First-principles data

An O atom (bonded to 1 In, 1 Ga and 1 Zn; 2.85 Å from the defect) at an O vacancy holding one H (charge +1; as H on metal; the missing O was bonded to 1 In, 1 Ga and 2 Zn; nearest metals Ga at 1.9 Å, Zn at 2.4 Å, Zn at 2.5 Å, In at 2.8 Å and Ga at 3.3 Å) in a-InGaZnO4 obtained at a quenching rate of 270 K ps⁻¹ was studied in HSE06 on r2SCAN geometries (remark: such values missed their lab check; a learned potential made the glass), where its ¹⁷O quadrupole coupling C_Q (eQV_zz/h) equals 5.38 MHz.
Within optB88-vdW//r2SCAN+rVV10, the reaction Ru(chd)(CO)3 → Ru(chd)(CO)2* + CO* (Ru(chd)(CO)3 = tricarbonyl(1,3-cyclohexadiene)ruthenium) at a full inhibitor layer of butylphosphonic acid (bound by BuPO3H2 → PC4H10O3* + ½ H2; 5.6 per nm²) on clean TiN(100) (slab cell with a surface area of 1.78 nm²) (remark: not checked against measurements; a surface atom is drawn up, over an unknown barrier; from a constrained structure, not a true saddle; its electronic state is in doubt) is found to have an ETS relative to the separated reactants of 8.31 eV, an activation energy from the adsorbed state of 8.81 eV and a shift of the transition-state energy by the inhibitor, inhibited less uninhibited surface, each at its best site of 9.06 eV.
gaseous ZrCl(OMe) (name: chloro(methoxo)zirconium) was studied in ωB97M-V without VV10//ωB97X-D3(BJ) (remark: not checked against measurements; a ground state's spin is unsure), where its mean static electronic polarizability ⟨α⟩ equals 15.9 Å3.
Within transition-state theory on ωB97M-V//PBE0-D3(BJ) with Lindemann falloff, the gas-phase reaction HMe-amd → CH3NCCH2 + CH3NH2 (HMe-amd: N,N'-dimethylacetamidine) (remark: this method missed its lab check on main-group rates) is found to have a log10 k(T, p) in s⁻¹ for T = 300 °C, p = 100 Pa, bath gas N2 of -16.1.
Within HSE06-D3(BJ)//r2SCAN+rVV10 with a CCSD(T) cluster correction, the etch step (*O)SiF3 + H2S(g) → *OH + SiF3(SH)(g) (H2S breaking the last Si-O back bond; once the site has reacted with 1 HF) on α-quartz SiO2(0001) surface with 9.7 geminal OH groups per nm² (1.44 nm² slab model) (remark: not checked against measurements) is found to have a ΔE_ads prior to reaction (< 0 when bound) of -0.44 eV, an energy of reaction for infinitely separated reactants and products of 0.74 eV, a final-state energy relative to the separated reactants (products still adsorbed) of 0.36 eV and a desorption energy of the gas-phase product of 0.38 eV.
One Ne atom in amorphous Si3N4 network (at the minimum-energy site of one simulation cell, centre 2.69 Å from the closest atom of the guest-free glass, closest contact Ne···N = 2.72 Å) was studied in r2SCAN on r2SCAN+rVV10 geometries (remark: not checked against measurements; a learned potential made the glass), where its gas insertion energy E_ins (w.r.t. the free gas, negative for binding) equals 0.22 eV.
A Zn atom (bonded to 4 O; 3.28 Å from the defect) at an O vacancy holding two H (charge 0; as two H on metals; the missing O was bonded to 3 In and 1 Zn; nearest metals Zn at 2.1 Å, In at 2.2 Å, In at 2.3 Å, In at 2.5 Å and Zn at 3.1 Å) in amorphous In-Ga-Zn-O (In:Ga:Zn = 4:2:3) was studied in DFT (r2SCAN) (remark: not checked against measurements; a learned potential made the glass; with the core hole its sign may differ), where its Zn 1s BE shift (initial state only) vs. mean Zn BE of the defect-free film equals 0.30 eV and its defect-induced initial-state shift in the Zn 1s binding energy of the same atom equals 0.02 eV.
Within HISS, O-vacancy defect near the interface of an amorphous Hf0.5Zr0.5O2 film on amorphous SiO2 (0.3 Å from interface 1 in a-Hf0.5Zr0.5O2, coordinated by 1 Si and 1 Zr) (remark: one site in one model; a metastable level in HSE06; a lower structure may be missing; the same calculation in HSE06 missed its lab check) is found to have a (+2/+1) charge transition level above the a-Hf0.5Zr0.5O2 VBM of 4.61 eV.
Within a collision-limit estimate on r2SCAN-D4//PBE0-D3(BJ), the gas-phase reaction Bi(NCO)3 → Bi(NCO)2 + NCO (remark: not checked against measurements) is found to have a log10 of an upper bound on the high-pressure rate constant in s⁻¹ at 200 °C of -12.7, a log10 of an upper bound on the high-pressure rate constant in s⁻¹ at 300 °C of -7.2 and a log10 of an upper bound on the high-pressure rate constant in s⁻¹ at 400 °C of -3.3.
Within DFT (r2SCAN), an O atom (bonded to 3 In and 1 Ga; 3.13 Å from the defect) at interstitial H (charge +1; as a hydroxyl; nearest metals In at 2.6 Å, In at 2.6 Å, In at 2.9 Å, In at 3.2 Å and Ga at 3.4 Å) in amorphous In-Ga oxide (In:Ga = 2:1) (remark: not checked against measurements; a learned potential made the glass; without the cell's charged background, about 0.2 eV higher per unit of positive charge; with the core hole its sign may differ) is found to have an O 1s BE shift (initial state only) vs. mean O BE of the defect-free film of -0.06 eV and a defect-induced initial-state shift in the O 1s binding energy of the same atom of -0.05 eV.
SiI3N(CH3)2* dissociation to SiI2N(CH3)2* + I* over Si-terminated TiSi(210) (lattice constants b < c < a) was studied in RPBE//rev-vdW-DF2 (remark: not checked against measurements), where its reaction energy relative to isolated adsorbed species, without coadsorbate interactions equals -1.33 eV.
Within transition-state theory on r2SCAN+rVV10, MoOCl4 adsorbed on amorphous MoO3 with 4.1 OH/nm² (model of the native oxide on Mo) (slab cell with a surface area of 1.46 nm²) (remark: not checked against measurements; one patch of a glass that a learned potential made) is found to have an Arrhenius activation energy for molecular desorption (250 °C) of 0.84 eV, a log₁₀ of the Arrhenius prefactor for desorption of the intact molecule, in s⁻¹, at 250 °C of 17.1, a base-10 logarithm of the rate constant for desorption of the intact molecule in s⁻¹ at 150 °C of 7.1, a base-10 logarithm of the rate constant for desorption of the intact molecule in s⁻¹ at 250 °C of 9.0, a base-10 logarithm of the rate constant for desorption of the intact molecule in s⁻¹ at 350 °C of 10.3 and a base-10 logarithm of the rate constant for desorption of the intact molecule in s⁻¹ at 450 °C of 11.2.
gaseous MoBr3 was studied in ωB97M(2)//PBE0-D3(BJ), where its broken-symmetry doublet–quartet energy difference, E(BS doublet) − E(quartet) equals 66.6 kJ/mol.
a Pca2_1 Hf0.5Zr0.5O2(001) ferroelectric capacitor with IrAl(110) top and bottom electrodes in short circuit (tFE = 8 cation layers, ordered alloy, IrAl (CsCl type) strained to match the FE, single domain, abrupt electrode/FE interfaces, P = 0 for cubic fluorite) was studied in TASK on r2SCAN+rVV10 geometries (remark: not checked against measurements), where its out-of-plane electric field E_film (negative if opposed to the polarization P) equals 0.0 MV/cm.
The H interstitial in rutile stannic oxide (at the global minimum of its migration energy profile) was studied in DFT (r2SCAN) (remark: not checked against measurements), where its relaxation volume in charge state +1 with the Fermi level at the valence band maximum equals 2.0 Å3 and its V_rel (q = +1, EF = CBM) equals 10.6 Å3.
Within rev-vdW-DF2, gaseous Zn(C9H16NO2)2 (C9H16NO2 has SMILES COCCCN=C(C)C=C(C)[O-]) (from the crystal with space group P2/c, 2 formula units per primitive cell) is found to have a dipole moment μ of 0.95 D, a mean Zn-O bond length of 1.963 Å and a mean Zn-N bond length of 1.974 Å.
the aqueous oxidation of the Si-Si bond of Si(SiH3)F2-SiH3 (a cluster model of silicon) by H2O2 with H3O⁺ (3 extra explicit H2O, preassociated etchant at 1 mol/L, multistep oxidation) was studied in ωB97M-V/C-PCM//B3LYP-D4 (remark: this method missed its lab check; the change with temperature is unreliable), where its per-bond log10 TST rate (rate in s⁻¹) for 1 M preassociated etchant at T = 80 °C equals -4.3.
an isolated Se⁰–Br⁰ atom pair (lowest-energy electronic solution found) was studied in scalar-relativistic r2SCAN, where its highest occupied orbital eigenvalue εH at 0.3 Å equals -2.56 eV, its highest occupied orbital eigenvalue εH at 0.35 Å equals -2.86 eV, its highest occupied orbital eigenvalue εH at 0.4 Å equals -2.27 eV, its highest occupied orbital eigenvalue εH at 0.45 Å equals -2.30 eV, its highest occupied orbital eigenvalue εH at 0.5 Å equals -3.89 eV and its highest occupied orbital eigenvalue εH at 0.6 Å equals -3.61 eV.
the gas-phase silylation TiI4 + Si2Cl6 → Ti(SiCl3)I3 + SiCl3I was studied in PBE0-D3(BJ)//ωB97X-D3(BJ) (remark: not checked against measurements), where its 298 K activation enthalpy for the singlet channel measured from the separated-reactant asymptote equals 200.5 kJ/mol.
Within r2SCAN+rVV10, the reaction C6H6N* + H2 → aniline + H* at a full inhibitor layer of aniline (bound by aniline + OH* → C6H6N* + H2O; 2.3 per nm²) on hydroxylated m-ZrO2(-111) with 4.5 × 10¹⁴ bridging OH/cm² (slab cell with a surface area of 1.33 nm²) (remark: this method missed its lab check on layers' densities and losses) is found to have an activation energy from the adsorbed state of 0.84 eV, an ETS relative to the separated reactants of 0.76 eV, an energy change of reaction from isolated reactants to adsorbed products of 0.54 eV, a reaction energy including product desorption, relative to the separated reactants of 1.78 eV and a desorption energy of the gaseous by-product of 1.25 eV.
gaseous SnCl2(NH2)⁻ (singlet, anion of: amidodichlorotin) was studied in ωB97X-D3(BJ), where its zero-point energy equals 0.719 eV, its minimum harmonic frequency ω_min equals 34 cm^-1 and its highest harmonic vibrational frequency equals 3596 cm^-1.
the gas-phase dissociative ionization e⁻ + PdO(OH) → PdO⁺ + OH + 2 e⁻ was studied in CCSD(T)//ωB97X-D3(BJ) (remark: not checked against measurements), where its 0 K thermochemical threshold energy equals 11.66 eV.
A Zn atom (with a share of the trapped electrons; neighbours O at 1.96 and 1.97 Å; nearest metal Zn at 2.42 Å; 1.66 Å from the defect) at an O vacancy holding one H (charge -1; as H on metal; the missing O was bonded to 4 Zn; nearest metals Zn at 1.5 Å, Zn at 1.7 Å, In at 2.1 Å, Zn at 2.7 Å and Zn at 3.3 Å) in amorphous In-Ga-Zn-O (In:Ga:Zn = 1:1:4) was studied in HSE06 ΔSCF on r2SCAN geometries (remark: not checked against measurements; a learned potential made the glass; it may ionize in a larger cell; metals trap two of the electrons, and in HSE06 such forms are almost never as stable as charge +1; without the cell's charged background, about 0.2 eV higher per unit of positive charge), where its Zn 2p core-level shift (CLS) from the mean Zn binding energy in the pristine film equals -0.24 eV.
Within transition-state theory on optB88-vdW//r2SCAN+rVV10, the reaction SiMe2(nBu)(NMe2) → SiMe2(nBu)* + NMe2* (SiMe2(nBu)(NMe2) = butyl(dimethylamino)dimethylsilane) on amorphous Al2O3 with 7.2 OH per nm² (2.22 nm² cell, gas at 10 Pa) (remark: r2SCAN+rVV10 missed its lab check on sticking probabilities; one patch of a glass that a learned potential made; the product can fall back, so it assumes a further step that takes 1 s; the slab has a lower form; with estimated vibrations) is found to have a log10 of the net turnover frequency in s⁻¹ at 150 °C, neglecting competing reactions of -16.9, a log10 of the net turnover frequency in s⁻¹ at 250 °C, neglecting competing reactions of -16.7, a log10 of the net turnover frequency in s⁻¹ at 350 °C, neglecting competing reactions of -16.8 and a log10 of the net turnover frequency in s⁻¹ at 450 °C, neglecting competing reactions of -17.0.